According to LC-ωPBE-D3(BJ)/SMD//B3LYP-D4, Si–Br bond cleavage in SiH3-Br by F⁻ in aqueous solution (3 further explicit waters, etchant at 1 mol/L, associative path) (remark: this method missed its lab check; no saddle was found, so a constrained structure stands in for it; in ωB97M-V/SMD it lies below a neighboring minimum, so is no barrier from that side) has a Gibbs free energy change at 25 °C from the separated reactants to transition state 1 (Si-F bond-forming step) of 29.0 kJ/mol. At the ωB97M-V/SMD//B3LYP-D4 level, the aqueous cleavage of the Ge-H bond of Ge(GeH3)2(OH)-H (a cluster model of germanium) by HF2⁻ (3 further explicit waters, etchant at 1 mol/L, associative path) (remark: this method missed its lab check; no saddle was found, so a constrained structure stands in for it) shows a Gibbs free energy change at 25 °C from the separated reactants to transition state 1 (Ge-F bond-forming step) of 57.9 kJ/mol. At the PBE0-D3(BJ)/SMD//B3LYP-D4 level, the hydrolysis of the Si–O bond of Si(CH3)2(OH)-OSi(OH)3 (a low-k organosilicate cluster model) in aqueous solution (3 further explicit waters, in pure water, associative path) (remark: this method missed its lab check; in ωB97M-V/SMD it lies below a neighboring minimum, so is no barrier from that side) shows a first transition-state Gibbs energy referenced to infinitely separated reactants (silicon–oxygen bond formation and 2 hydrogen transfers, 25 °C) of 109.7 kJ/mol and a relative Gibbs energy of TS2 (hydrogen transfer, 25 °C, separated reactants as zero) of 110.6 kJ/mol. According to PBE0-D3(BJ)/SMD//B3LYP-D4, the aqueous cleavage of the Si-Cl bond of SiH2(SiH3)-Cl (a cluster model of silicon after a halogen's etch) by acid hydrolysis with H3O⁺ (3 further explicit waters, etchant at 1 mol/L, associative path) (remark: this method missed its lab check; no saddle was found, so a constrained structure stands in for it; probably too high, as the hydronium must stay beside the bond) has a Gibbs free energy change at 25 °C from the separated reactants to transition state 1 (Si-O bond-forming step) of 52.3 kJ/mol. According to ωB97M-V/SMD//B3LYP-D4, the aqueous-phase cleavage of the SiH(OH)-Si backbond by HF on an edge of the H-capped Si10 cage model of Si(100) (3 further explicit waters, etchant at 1 mol/L, associative path) (remark: this method missed its lab check; in ωB97M-V/SMD it lies below a neighboring minimum, so is no barrier from that side) has a first transition-state Gibbs energy referenced to infinitely separated reactants (silicon–fluorine bond formation and 2 hydrogen transfers, 25 °C) of 53.1 kJ/mol. According to ωB97M-V/SMD//B3LYP-D4, the aqueous SiF3-CH2SiH3 + OH⁻ reaction (Si-C bond broken, SiC or SiCO cluster model) (3 further explicit waters, etchant at 1 mol/L, associative path) (remark: this method missed its lab check; no saddle was found, so a constrained structure stands in for it) has a ΔG_TS1 referenced to the separate reactants (Si–O bond making and H transfer, T = 25 °C) of 35.5 kJ/mol. At the ωB97M-V/SMD//B3LYP-D4 level, hydrolysis of the Si–N bond in the SiCN cluster model Si(OH)3-NHCH3 by H2O in aqueous solution (3 further explicit waters, in pure water, associative path) (remark: this method missed its lab check; in ωB97M-V/SMD it lies below a neighboring minimum, so is no barrier from that side) shows a ΔG_TS1 referenced to the separate reactants (Si–O bond making and H transfer, T = 25 °C) of 49.8 kJ/mol and a G(TS2, 2 H transfers) − G(separated reactants) at 25 °C of 46.3 kJ/mol. At the ωB97M-V/SMD//B3LYP-D4 level, the aqueous cleavage of the Ge-O bond of GeH2(GeH3)-OH (a cluster model of germanium) by H2O2 (keeping its O-O bond) (3 further explicit waters, etchant at 1 mol/L, associative path) (remark: this method missed its lab check; in ωB97M-V/SMD it lies below a neighboring minimum, so is no barrier from that side) shows a first transition-state Gibbs energy referenced to infinitely separated reactants (germanium–oxygen bond formation and 2 hydrogen transfers, 25 °C) of 95.7 kJ/mol and a Gibbs energy change from the separated reactants to transition state 2 (Ge–O bond scission accompanied by 2 hydrogen transfers) at 25 °C of 96.2 kJ/mol. According to PBE0-D3(BJ)/SMD//B3LYP-D4, the aqueous cleavage of the Si-O bond of Si(C2H5)(OH)2-OSiH3 (a cluster model of a low-k film or a silane's monolayer) by water (3 further explicit waters, in pure water, associative path) (remark: this method missed its lab check; in ωB97M-V/SMD it lies below a neighboring minimum, so is no barrier from that side) has a first transition-state Gibbs energy referenced to infinitely separated reactants (silicon–oxygen bond formation and 2 hydrogen transfers, 25 °C) of 98.9 kJ/mol and a Gibbs free energy of TS2 (Si–O bond cleavage with H transfer) relative to the separated reactants at 25 °C of 102.5 kJ/mol. According to PBE0-D3(BJ)/SMD//B3LYP-D4, Si-Si scission by F⁻(aq) (Si model cluster: SiF3-SiH3) (3 further explicit waters, etchant at 1 mol/L, associative path) (remark: this method missed its lab check; no saddle was found, so a constrained structure stands in for it; in ωB97M-V/SMD it lies below a neighboring minimum, so is no barrier from that side) has a Gibbs free energy change at 25 °C from the separated reactants to transition state 1 (Si-F bond-forming step) of 35.0 kJ/mol. At the ωB97M-V/C-PCM//B3LYP-D4 level, the aqueous cleavage of the Si-O bond of Si(OSiH3)2(CH3)-OSiH3 (a cluster model of a low-k organosilicate) by water (helped by H3PO4) (3 further explicit waters, etchant at 1 mol/L, associative path) (remark: this method missed its lab check; in ωB97M-V/SMD it lies below a neighboring minimum, so is no barrier from that side) shows a first transition-state Gibbs energy referenced to infinitely separated reactants (silicon–oxygen bond formation and 2 hydrogen transfers, 25 °C) of 112.5 kJ/mol. According to r2SCAN-D4/SMD//B3LYP-D4, the aqueous cleavage of the Ge-Ge bond of Ge(GeH3)(OH)2-GeH3 (a cluster model of germanium) by two HF (3 further explicit waters, etchant at 1 mol/L, its parts already together, associative path) (remark: this method missed its lab check; in ωB97M-V/SMD it lies below a neighboring minimum, so is no barrier from that side) has a first transition-state Gibbs energy referenced to infinitely separated reactants (germanium–fluorine bond formation and 2 hydrogen transfers, 25 °C) of 39.4 kJ/mol.